formula; system; method; remark; ordinary weak-field Hall coefficient at 295 K (negative if electron-like) (field along a) [×10⁻¹⁰ m³/C]; ordinary weak-field Hall coefficient at 295 K (negative if electron-like) (field along c) [×10⁻¹⁰ m³/C]; ordinary weak-field Hall coefficient at 295 K (negative if electron-like) (averaged over directions) [×10⁻¹⁰ m³/C]
Mo6InSe8 Chevrel phase; r2SCAN-optimized geometry; r2SCAN + Boltzmann transport with a constant relaxation time; "this method missed its lab check on Hall coefficients for a constant mean free path; a component's sign depends on the scattering that is assumed"; -11.1; -8.86; -10.3